Simulation summary

Si₃H₈* → SiH₃SiHSiH₃* + H* step on Si-terminated TaSi₂(101̄2) at a N(CH₃)₂ precoverage of 3.9 nm⁻², lateral cell area: 1.53 nm² / rev-vdW-DF2 (remark: this method missed its lab check on clean surfaces' barriers; the saddle has no imaginary mode on a rigid slab; the layer rearranges into a higher form than its reference, and a lower one may exist; the saddle is mainly another motion than the bond's breaking; it binds differently on the clean surface) / energy of the transition state less that on the clean surface, both relative to the gas 1.18 eV
(2H)_O in low-density a-InGaZnO₄ (density 4.75 g/cm³), averaged over sites / HSE06 + transition-state theory with r2SCAN prefactors (remark: a learned potential made the glass; not checked against measurements; a larger cell would probably lower r2SCAN's barrier at some sites) / log10 of the lowest-barrier hop's rate per second (charge 0, from two H on metals to one H on metal and a hydroxyl, at 100 °C) -4.9 / log10 of the lowest-barrier hop's rate per second (charge 0, from two H on metals to one H on metal and a hydroxyl, at 250 °C) 0.3
rutile GeO₂ (P42/mnm) doped with Sb on 6.25% of the Ge sites (2.2×10²¹ cm⁻³), periodically repeated neutral dopants, lattice constants fixed at the undoped r2SCAN values, no SOC / LAK on r2SCAN geometries (remark: the same calculation in HSE06 missed its lab check) / rise of the absorption edge (undoped host with as many electrons in rigid bands) 1.848 eV / optical effective mass (undoped host with as many electrons in rigid bands) 0.553 m_e / unscreened plasma energy (undoped host with as many electrons in rigid bands) 2.36 eV
bixbyite yttrium(III) oxide, vacancy–Ge defect pair (V_Y–Ge_Y), charge -1, spin 1/2, on the Y site with 6 O at a mean 2.28 Å and the Y site with 6 O at a mean 2.28 Å, about C1 symmetry, nucleus: O with 4 Y at 2.20 to 2.33 Å, 2.89 Å from the atom with the most spin / r2SCAN on HSE06 geometries (remark: this charge is never the stable one) / quadrupole coupling eQVzz/h of ¹⁷O 0.86 MHz / net spin on the atom (in its Voronoi cell) 0.035 electrons
β-silicon nitride [P6₃/m], Ag substitutional on Si, charge +1, spin 2, about Cs symmetry, nucleus: Si with 4 N at 1.71 to 1.76 Å, 1.76 Å from the atom with the most spin, the higher in axial coupling's size of 2 such / HSE06 (remark: the ground state is unsure) / net spin on the atom (in its Voronoi cell) 0.005 electrons / net s spin on the atom (in its PAW sphere) -0.004 electrons / net p spin on the atom (in its PAW sphere) -0.007 electrons / net d spin on the atom (in its PAW sphere) 0.008 electrons
4H-silicon carbide, O–Mg defect pair (Oᵢ–Mg_Si), 4H polytype, charge +1, spin 1/2, on the quasi-cubic site of Si, about C1 symmetry, nucleus: Mg with 1 O at 1.99 Å and 4 C at 2.02 to 2.46 Å, part of the defect, 2.1 Å from the atom with the most spin / PBEsol on HSE06 geometries / quadrupole coupling eQVzz/h of ²⁵Mg -15.1 MHz / net spin on the atom (in its Voronoi cell) 0.047 electrons
Ga₂O₃ in the amorphous phase, Ga atom (bonded to 5 O; 3.03 Å from the defect) at interstitial H (charge -1; as a hydroxyl; nearest metals Ga at 2.4 Å, Ga at 2.6 Å, Ga at 3.0 Å, Ga at 3.4 Å and Ga at 3.4 Å) / HSE06 on r2SCAN geometries (remark: such values missed their lab check; a learned potential made the glass; metals trap two of the electrons; includes a lasting rearrangement of the glass) / quadrupole coupling C_Q of ⁷¹Ga -17.6 MHz
O interstitial near the amorphous Al₂O₃/bixbyite In₂O₃(001) interface, 0.0 Å into the amorphous Al2O3 from interface 2, bonded to 2 Al + 1 O at charge +2, bonded to 4 In at charge -2 / HSE06 (remark: one site in one model; not converged with the cell's size; this method missed its lab check) / effective correlation energy U (charge +1) -0.56 eV
atomic S on the Co/Si-terminated CoSi2(110) surface, 1.2 S atoms/nm², most stable site / r2SCAN+rVV10 on rescaled rev-vdW-DF2 geometries (remark: the same calculation in rev-vdW-DF2 missed its lab check on pure metals) / adsorption energy (S taken from gaseous H2S minus H2, negative if exothermic) -1.34 eV
zinc-blende CdTe [F-43m], Ga on Cd's site, in the growth that favours it most, with chemical potentials relative to the elements of 0 eV for Ga and -0.2 eV for Cd / r2SCAN+rVV10 with HSE06 band edges (remark: not checked against measurements) / formation energy with Fermi level at valence band top (charge +1) -0.61 eV / formation energy with Fermi level at valence band top (charge -1) 2.61 eV / formation energy with Fermi level in mid gap 0.17 eV
Mo3Si [Pm-3n], Zn on Mo's site, rich limits set by the pure elements or spontaneous vacancies, ignoring other compounds / PBEsol on r2SCAN geometries (remark: not checked against measurements) / solution energy (Mo-rich, Zn from bulk Zn) 1.93 eV / solution energy (Si-rich, Zn from bulk Zn) 1.44 eV
wurtzite zinc(II) oxide [P6₃mc], vacancy–Ag defect pair (V_Zn–Ag_Zn), charge -2, spin 1/2, about Cs symmetry, nucleus: O with 2 Zn at 1.89 Å and 1 Ag at 1.97 Å, 1.97 Å from the atom with the most spin / HSE06 (remark: the sign means little, as η is near 1) / quadrupole coupling eQVzz/h of ¹⁷O 6.08 MHz / field-gradient asymmetry η 0.96